Calculated properties

Within DFT (LDA), La6InGa2 [P-62m] (remark: doubtful: it includes the strain energy of another functional's geometry) is found to have a formation energy of -0.39 eV/atom.

Within MACE-MPA-0 (machine-learned potential), AuNiP [P4/nmm] is found to have a formation energy of -0.14 eV/atom.

Pb2CdSnTe4 [Cmme, No. 67] was studied in BEEF-vdW (remark: doubtful: it includes the strain energy of another functional's geometry), where its formation energy equals -0.34 eV/atom.

Within DFT-r2SCAN, ordered Mg0.125Zn0.875S0.625Se0.375 [P3m1, No. 156] is found to have a formation energy of -0.99 eV/atom.